In3P2Sb (P3m1), (11-20) surface, 8.6 Å film / GGA-PBEsol / mean NN distance: 2.574 angstrom / geometric slab thickness excluding atomic radii: 7.700 angstrom / minimum nearest-neighbour distance: 2.512 angstrom